Simulation summary

HSE06 hybrid DFT predicts that a Ga dangling bond (backed by three N) with Mg in place of the Ga near the interface of SiO2 on the polar faces of GaN (0.7 Å into the GaN from interface 1, the Ga face, (0001), of GaN against SiO2) (remark: one site in one model; shallow levels aren't counted) has a thermodynamically stable charge state for all Fermi levels in the GaN gap of 0.00 e.
r2SCAN meta-GGA gives the nitrogen vacancy with added chlorine near the interface of pseudomorphic Al0.25Ga0.75N on GaN(0001) (1.6 Å from the Al0.25Ga0.75N/Ga-face GaN(0001) interface (interface 1), on the GaN side) (remark: one site in one model; shallow levels aren't counted) a thermodynamically stable charge state for all Fermi levels in the GaN gap of 2 e.
HISS predicts that a dangling bond on a Ga atom bonded to three N, with H added, near the interface of Al2SiO5 on GaN(0001) (0.8 Å from the Al2SiO5/Ga-face GaN(0001) interface (interface 1), on the GaN side) (remark: one site in one model; shallow levels aren't counted; a lower structure may be missing; a form with H as a separate proton is probably lower) has a thermodynamically stable charge state for all Fermi levels in the GaN gap of 0.00 e.